Calculated properties

We ran r²SCAN+rVV10 on C2H8CdCl2N4S2 (Pmn2_1) and found that its average Bader volume of Cd is 18.9 Å^3, its average Bader volume of C is 6.1 Å^3, its average Bader volume of N is 15.3 Å^3, its average Bader volume of H is 3.1 Å^3, its average Bader volume of S is 27.7 Å^3 and its average Bader volume of Cl is 31.4 Å^3.
When Ba6(Te2O6)(TeO3)2Cl4 (C2/m) is calculated with DFT (r2SCAN), the average Bader volume of Ba is 24.9 Å^3, the average Bader volume of Te is 20.9 Å^3, the average Bader volume of Cl is 33.6 Å^3 and the average Bader volume of O is 16.0 Å^3.
When SrLaAgTe3 (Pnma) is calculated with r²SCAN+rVV10, the average Bader volume of Ag is 22.6 Å^3, the average Bader volume of Sr is 20.6 Å^3, the average Bader volume of La is 23.8 Å^3 and the average Bader volume of Te is 41.0 Å^3.
We ran r²SCAN+U on MgV2O2F6 (C2) and found that its average Bader volume of Mg is 5.5 Å^3, its average Bader volume of V is 7.0 Å^3, its average Bader volume of O is 13.6 Å^3 and its average Bader volume of F is 14.7 Å^3.
We ran DFT (r2SCAN) on La6Zr8F47 (C2) and found that its average Bader volume of La is 18.5 Å^3, its average Bader volume of Zr is 11.8 Å^3 and its average Bader volume of F is 15.7 Å^3.
We ran DFT (r2SCAN) on Ra2SrRuO6 (Fm-3m) and found that its average Bader volume of Ra is 26.7 Å^3, its average Bader volume of Sr is 14.9 Å^3, its average Bader volume of Ru is 9.1 Å^3 and its average Bader volume of O is 13.8 Å^3.
We ran DFT (r2SCAN) on Cu14AuAs (Amm2) and found that its average Bader volume of Cu is 11.6 Å^3, its average Bader volume of Au is 17.3 Å^3 and its average Bader volume of As is 15.5 Å^3.
We ran r²SCAN+rVV10 on Ca3AgSn3Bi2 (P-62m) and found that its average Bader volume of Ca is 15.7 Å^3, its average Bader volume of Ag is 23.3 Å^3, its average Bader volume of Sn is 32.6 Å^3 and its average Bader volume of Bi is 42.5 Å^3.
We ran r²SCAN+rVV10 on Sr4AsCl5 (C2/m) and found that its average Bader volume of Sr is 19.8 Å^3, its average Bader volume of As is 44.9 Å^3 and its average Bader volume of Cl is 34.3 Å^3.
When Ag2Mn2TaS6 (C2/m) is calculated with DFT (r2SCAN), the average Bader volume of Ag is 18.1 Å^3, the average Bader volume of Mn is 10.3 Å^3, the average Bader volume of Ta is 12.0 Å^3 and the average Bader volume of S is 23.6 Å^3.
When SrCaSnN (Cmcm) is calculated with DFT (r2SCAN), the average Bader volume of Sr is 20.1 Å^3, the average Bader volume of Ca is 14.3 Å^3, the average Bader volume of Sn is 39.2 Å^3 and the average Bader volume of N is 21.5 Å^3.
When ZnCoF5 (P2_1/c) is calculated with r²SCAN+U, the average Bader volume of Zn is 9.2 Å^3, the average Bader volume of Co is 7.2 Å^3 and the average Bader volume of F is 13.3 Å^3.